First-principles data

Formula	Symmetry	Case	Method	Remark	Computed band gap [eV]	expt.
AgAuCuSbTe4	P222	-	HSE06	-	0.0	-
Rb2MnSnS4	I-42m	-	LDA	-	1.2	-
HfS2	R-3m	-1% uniaxial strain along [0001]	evGW0@PBEsol	doubtful: the step to a band edge, which was taken from another method's bands, may not hold here	2.0	unstrained HfS2 (P-3m1): band gap = 1.96 eV
LaY3Ag4Te8	P1	-	HISS	-	1.6	-
2H-WSe2	-	+1.5% shear strain between [11-20] and [0001]	DD-r2SCANH	-	1.5	unstrained WSe2 (P63/mmc): band gap = 1.2 eV (indirect)
Ni3Cu2Ge	Cmmm	-	HSE06	-	0.0	-
Ba2AlTaO6	Fm-3m	at 5 GPa	evGW0@PBEsol	-	5.6	-
Pb2Cd2S3Te	Pm	+4.5% uniaxial strain along [010]	HISS	-	2.0	-
ZrCuZn2	F-43m	on the lattice of ZrAuZn2	HSE06	-	0.0	-
YSc2AlN4	R-3m	+1.6% biaxial strain in the (10-10) plane	HSE06	-	1.2	-
h-BN	P63/mmc	+1.5% uniaxial strain along [1-100], other dimensions held	QSGW	-	6.8	unstrained BN (h-BN, P63/mmc): band gap = 6.1 eV
Cd3InAlS6	R3m	on the lattice of Zn3InAlS6	HSE06+D3(BJ)	-	1.0	-